Simulation summary

reaction Al(N(CH3)2)(dmap)* → Al(N(CH3)2)* + dmap* on Al/Ni-terminated NiAl(110), dmap: 1-dimethylamino-2-propoxide by r2SCAN+rVV10//rev-vdW-DF2 (remark: the same calculation in rev-vdW-DF2 missed its lab check; a much lower path may exist; DFT didn't follow the whole path) => forward activation barrier from the adsorbed reactant 1.84 eV
B–O bond cleavage in adsorbed BO, leaving B* and O*, on tetragonal WSi2(112) with Si termination by r2SCAN+rVV10//rev-vdW-DF2 (remark: the same calculation in rev-vdW-DF2 missed its lab check; the surface itself rearranges; a lower path, on which other bonds change too, may exist; the barrier may be too low, as DFT didn't follow the whole path) => forward activation barrier from the adsorbed reactant 1.77 eV
CHCHC* dissociation into CHC* and CH* on Ru(0001) by optB88-vdW//rev-vdW-DF2 (remark: the same calculation in rev-vdW-DF2 missed its lab check) => forward activation barrier from the adsorbed reactant 0.96 eV
CH3N(CH2)CH3(ads) → CH3N(CH2)CH2(ads) + H(ads) on the Mo(110) surface by optB88-vdW//rev-vdW-DF2 (remark: the same calculation in rev-vdW-DF2 missed its lab check) => forward activation barrier from the adsorbed reactant 0.72 eV
the reaction Ir(CH2CHCH2)2* → Ir(CH2CHCH2)* + CH2CHCH2* on Si-terminated IrSi(011) (axes b < a < c) by RPBE//rev-vdW-DF2 (remark: the barrier may be too low, as DFT didn't follow the whole path) => forward activation barrier from the adsorbed reactant 0.26 eV
CH2NH* dissociation to CH2* + NH* on RuAl(100)-Al by rev-vdW-DF2 (remark: this method missed its lab check) => forward activation barrier from the adsorbed reactant 1.42 eV, transition-state level on the energy profile, with the gas-phase reactant as zero -0.33 eV
surface reaction Al(N(CH3)2)Br(ads) → AlBr(ads) + N(CH3)2(ads) on aluminum-terminated Al3Ta(110) by optB88-vdW//rev-vdW-DF2 (remark: the same calculation in rev-vdW-DF2 missed its lab check) => forward activation barrier from the adsorbed reactant 1.14 eV
CF3C(O)2CHC(O)O(ads) → CF3C(O)2CHCO(ads) + O(ads) on the Cu(111) surface by r2SCAN+rVV10//rev-vdW-DF2 (remark: the same calculation in rev-vdW-DF2 missed its lab check) => forward activation barrier from the adsorbed reactant 0.91 eV
*Al(C2H5)2Cl → *Al(C2H5)2 + *Cl on the Al/Rh-terminated RhAl(110) facet by optB88-vdW//rev-vdW-DF2 (remark: the same calculation in rev-vdW-DF2 missed its lab check) => forward activation barrier from the adsorbed reactant 0.20 eV, transition-state level on the energy profile, with the gas-phase reactant as zero -1.57 eV
RhCl(CO)2(ads) → Rh(CO)2(ads) + Cl(ads) on the Rh(111) surface by r2SCAN+rVV10//rev-vdW-DF2 (remark: the same calculation in rev-vdW-DF2 missed its lab check; the slab's lower magnetic state isn't used) => forward activation barrier from the adsorbed reactant 0.25 eV, transition-state level on the energy profile, with the gas-phase reactant as zero -3.88 eV
dissociation of adsorbed SiH2Cl into adsorbed SiHCl and adsorbed H on the Si-terminated (021) surface of C49-TiSi2 (indexed with a < c < b) by r2SCAN+rVV10//rev-vdW-DF2 (remark: the same calculation in rev-vdW-DF2 missed its lab check; the barrier may be too low, as DFT didn't follow the whole path) => forward activation barrier from the adsorbed reactant 0.63 eV
the reaction Ir(C2H4)F5* → IrF5* + C2H4* on Al/Ir-terminated IrAl(110) by optB88-vdW//rev-vdW-DF2 (remark: the same calculation in rev-vdW-DF2 missed its lab check; only an estimate, as no saddle converged) => forward activation barrier from the adsorbed reactant 0.30 eV
the reaction SiH3OCH3* → CH3O* + SiH3* on Si-terminated TaSi2(10-12) by rev-vdW-DF2 (remark: this method missed its lab check) => forward activation barrier from the adsorbed reactant 0.16 eV, transition-state level on the energy profile, with the gas-phase reactant as zero -1.03 eV
reaction Ti(N(CH3)2)(Cp)* → Ti(N(CH3)2)* + (Cp)* on Al-terminated Al3Ti(110) by r2SCAN+rVV10//rev-vdW-DF2 (remark: the same calculation in rev-vdW-DF2 missed its lab check; the program warned about an electronic state) => forward activation barrier from the adsorbed reactant 2.38 eV
the reaction SiI3N(C(CH3)(NCH3))(CH3)* → SiI2N(C(CH3)(NCH3))(CH3)* + I* on Si-terminated NiSi2(111) by RPBE//rev-vdW-DF2 (remark: a lower, chelated state may have been missed; the reactant is unbound in this method, so this means little) => forward activation barrier from the adsorbed reactant 0.02 eV
CH2CHCHCH2O(ads) → CH2CHCHCHO(ads) + H(ads) on the Ir(211) surface by RPBE//rev-vdW-DF2 => forward activation barrier from the adsorbed reactant 0.85 eV
loss of one H atom from adsorbed CH3N(CH3)CH2CHNCH3 to the surface, forming CH3N(CH3)CH2CNCH3* and H*, on Si-terminated CoSi2(111) by rev-vdW-DF2 (remark: this method missed its lab check) => forward activation barrier from the adsorbed reactant 0.42 eV, transition-state level on the energy profile, with the gas-phase reactant as zero -1.65 eV
the reaction CH3CNC(CH3)NC(CH2)CH2* → CH2C(CH2)NC(CH3)NCCH2* + H* on Ni-terminated δ-Ni2Si(100) (axes b < a < c) by optB88-vdW//rev-vdW-DF2 (remark: the same calculation in rev-vdW-DF2 missed its lab check) => forward activation barrier from the adsorbed reactant 0.79 eV
the reaction CoH(PF3)3* → Co(PF3)3* + H* on Co/Si-terminated CoSi(100) by rev-vdW-DF2 (remark: this method missed its lab check) => forward activation barrier from the adsorbed reactant 0.25 eV
conversion of adsorbed Ti(NH2)I4 to adsorbed Ti(HI)(NH)I3 on the N/Ti-terminated TiN(100) surface by rev-vdW-DF2 (remark: this method missed its lab check; further bonds break past the saddle) => forward activation barrier from the adsorbed reactant 1.19 eV
cyclo[CCH2CHCHCHCHCHCH](ads) → cyclo[CCHCHCHCHCHCHCH](ads) + H(ads) on the Al-terminated (001) surface of θ-CuAl2 by rev-vdW-DF2 (remark: this method missed its lab check) => forward activation barrier from the adsorbed reactant 1.15 eV
COH(ads) → CO(ads) + H(ads) on hexagonal MoSi2(10-11) (Si termination) by rev-vdW-DF2 (remark: this method missed its lab check) => forward activation barrier from the adsorbed reactant 0.77 eV
the reaction Ta((CH3)3CN)(N(CH3)2)(NH)* → Ta((CH3)3CN)(N(CH3)2)N* + H* on N-terminated ε-TaN(10-11) by RPBE//rev-vdW-DF2 => forward activation barrier from the adsorbed reactant 1.37 eV
bond scission in MoO(HCl)(NH2)Cl2* to give MoO(NH2)Cl2* and HCl* on a β-Mo2N(001) slab terminated by Mo and N atoms by optB88-vdW//rev-vdW-DF2 (remark: the same calculation in rev-vdW-DF2 missed its lab check; the saddle is mainly another motion than the bond's breaking) => forward activation barrier from the adsorbed reactant 0.69 eV